Calculated properties

We ran r2SCAN meta-GGA on Ga4B3P7 in R3m, No. 160 (on the lattice of Ga4B3As7) and found that its mean distance to the nearest neighbour is 2.192 Å and its mean distance from the P site to its first shell of neighbours is 2.283 Å.
We ran TASK on Ba2MgS2Cl2 in I4/mmm and found that its calculated smallest direct gap is 4.470 eV.
When Ca2La4Sn2CN in I4/mmm, No. 139 is calculated with r2SCAN meta-GGA, the lowest optical phonon at the zone centre (negative if imaginary) is 37.09 cm⁻¹.
We ran DFT (PBEsol) on PbSiCSn in P3m1 and found that its bulk modulus is 59 GPa.